Calculated properties

According to r2SCAN, wolframite-type MnMoO₄ (P2/c, No. 13) has a formation energy of -2.16 eV per atom. Experiment gives MnMoO4 (C2/m) a formation enthalpy of -290.7 kcal/mol (298 K).
According to PBE0, GdScWO₆ (Pna2₁, No. 33) has a formation energy of -3.09 eV per atom.
At the r2SCAN level, RbZnScF₆ (P4/nmm, No. 129) shows a formation energy of -3.44 eV per atom.
According to r2SCAN, NaBSe₂ (Pmna, No. 53) has a formation energy of -0.62 eV per atom.
According to r2SCAN+U, Hg₂FeWO₆ (C2/m, No. 12) has a formation energy of -1.32 eV per atom.
At the r2SCAN level, Pt₂CdBi (P-6m2, No. 187) shows a formation energy of -0.30 eV per atom.
According to r2SCAN+rVV10, LiMg₃S₂Br₃ (P3m1, No. 156) (no spin) has a formation energy of -1.63 eV per atom.
According to r2SCAN+rVV10, Lu₃BO₆ (Cmc2₁, No. 36) has a formation energy of -3.59 eV per atom.